First-principles data

crystal  symmetry  system  functional  remark  result
Ga4AsP3  P-43m, cubic  (100)-oriented surface  r2SCAN+rVV10  -  γ_surf 1.30 J/m²
CuLiNaPO4  C222_1, orthorhombic  -  HSE06  -  calculated bandgap energy 3.61 eV
Be5Zr3Si  P-6m2, hexagonal  -  r2SCAN  -  elastic shear modulus 112 GPa; elastic modulus (E) 261 GPa
RuZrTe  F-43m, cubic  (111)-oriented surface  r2SCAN+rVV10  may be polar  γ_surf 1.82 J/m²
Al2Ca4Sb2Se3  P-3m1, trigonal  -  r2SCAN  -  cell volume per atom 27.2 Å3/atom
Zn5Sr  P6/mmm, hexagonal  (10-10)-oriented surface  r2SCAN  -  WF 2.57 eV
BaGeC  Immm, orthorhombic  -  r2SCAN  -  E_form -0.50 eV/atom
Au2RhFe2  I4/mmm, tetragonal  -  r2SCAN  the magnetic order is undecided  net spin moment 1.51 μB/atom
In4Sr5  C2/m, monoclinic  -  r2SCAN  -  elastic shear modulus 14 GPa; elastic modulus (E) 37 GPa
Al3Ga8MgCa11Si12AsN36  P1, triclinic  -  HSE06  -  calculated bandgap energy 3.57 eV
TcCs2O3F3  P6_3mc, hexagonal  -  derived from HSE06, and from the study of self-trapping (r2SCAN+rVV10, with the carrier's self-interaction removed)  -  calculated band gap Eg less the depth of the STH state 2.06 eV
W5Ti2N8  Cmmm, orthorhombic  -  LDA  -  net spin moment 0.00 μB/atom
LaLiRb2H6  Fm-3m, cubic  -  HSE06  -  calculated Eg (direct) 3.42 eV; bandgap calculated with spin–orbit coupling (SOC) 2.76 eV
K2CaS2O8  R-3m, rhombohedral  -  r2SCAN  -  net spin moment 0.00 μB/atom
Ga4Mn  Im-3m, cubic  (411)-oriented surface  r2SCAN  -  WF 4.19 eV
AgNdCl4  P3, trigonal  (10-10)-oriented surface  r2SCAN+rVV10  -  γ_surf 0.43 J/m²
Sn8TlLi6Br24  P-1, triclinic  -  HSEsol  -  cell volume per atom 30.6 Å3/atom
TaZn3N4  Pmn2_1, orthorhombic  -  r2SCAN  -  bulk modulus K 153 GPa
Be5Sb2Te4  C222_1, orthorhombic  -  r2SCAN+rVV10  -  net spin moment 0.00 μB/atom
TlBO2  R-3  -  r2SCAN  -  mass density 6.20 g/cm3; formation energy ΔEcp relative to the most competing phases 30 meV per atom; E_coh 5.43 eV/atom
InPO4  Pmn21  -  r2SCAN  -  E_form -2.22 eV/atom
BeZnSe2  P3m1, trigonal  -  r2SCAN  -  net spin moment 0.00 μB/atom
DyKSiO4  Pnma, orthorhombic  neutral V_O defect  r2SCAN  4f moments left out  change in net magnetic moment per vacancy 0.00 μ_B
Hf4Lu2BaS12  P1, triclinic  without spin polarization  r2SCAN+rVV10  -  E_form -2.02 eV/atom